Computed values

Within HSE06, the (100) surface of walstromite (BaCa2Si3O9) (top layer O, then O and O, from the bulk band edges) is found to have an electron affinity of 0.47 eV.
A nitrogen substitutional on oxygen (N_O) in AlSiO3 (space group P-31m) was studied in r2SCAN with HSE06 band edges, where its zero-phonon energy for electron capture at a centre of charge 0 equals 4.55 eV, its E_rel (e⁻ capture at q = 0) equals 1.19 eV, its mean phonon energy Eph for capture of an electron by the 0 charge state equals 84 meV, its lower bound on the HR factor for electron capture at charge 0 equals 14.1, its classical CC-diagram barrier to nonradiative electron trapping by a defect of charge 0 equals 2.36 eV and its PL peak position for radiative electron capture by the 0 charge state equals 3.35 eV.